First-principles data

Crystal	System	Theory	Remark	Quadrupole coupling C_Q of ¹⁷O [MHz]
amorphous InGaZnO₄ cooled from the melt at 3 K/ps	O atom (bonded to 1 In, 1 Ga and 2 Zn; 3.35 Å from the defect) at interstitial H (charge -1; as a hydroxyl; nearest metals Ga at 2.4 Å, Ga at 2.5 Å, Zn at 2.5 Å, Ga at 2.6 Å and In at 2.7 Å)	LAK on r2SCAN geometries	such values missed their lab check; a learned potential made the glass; metals trap two of the electrons, and in HSE06 such forms are almost never as stable as charge +1; includes a lasting rearrangement of the glass; the sign means little, as η is near 1	-2.13